Simulation summary

InNi2Sn (P4/mmm) / PET-OMat-S (machine-learned potential) / c44: 28.52 GPa / isotropic Poisson ratio (VRH): 0.399 / longitudinal wave velocity of the polycrystalline aggregate: 3.973 km/s / transverse wave speed c_T in a polycrystalline solid: 1.631 km/s / elastic Debye temperature θ_D: 219.0 K
HfW3C2As2 (P3m1) / MACE-MPA-0 (machine-learned potential) / c44: 103.5 GPa / isotropic Poisson ratio (VRH): 0.312 / longitudinal wave velocity of the polycrystalline aggregate: 5.085 km/s / transverse wave speed c_T in a polycrystalline solid: 2.656 km/s / elastic Debye temperature θ_D: 370.7 K
Nb4Ti3Mo2 (P-3m1) / PET-OMAD-S (machine-learned potential) / c44: 35.44 GPa / isotropic Poisson ratio (VRH): 0.401 / longitudinal wave velocity of the polycrystalline aggregate: 4.927 km/s / transverse wave speed c_T in a polycrystalline solid: 2.002 km/s / elastic Debye temperature θ_D: 265.4 K
Bi2K4Zn (R-3m) / DFT (PBEsol) / c44: 2.13 GPa / maximum zone-centre phonon frequency ω_max of the modelled cell: 252.8 cm⁻¹ / isotropic Poisson ratio (VRH): 0.320 / longitudinal wave velocity of the polycrystalline aggregate: 2.325 km/s / transverse wave speed c_T in a polycrystalline solid: 1.196 km/s / elastic Debye temperature θ_D: 113.3 K